First-principles data

DFT (PBEsol) predicts that CrRuTlO6 (space group P312) has a near-Fermi-level density of states (DOS, window half-width ≈ 0.4 eV) of 0.666 states/eV per atom, a near-E_F spin polarization of 14.87 % and a maximum local spin moment of 1.610 μ_B.

SevenNet-0 (machine-learned potential) gives CuSrF6 (space group R-3m) an E_form of -2.2 eV per atom.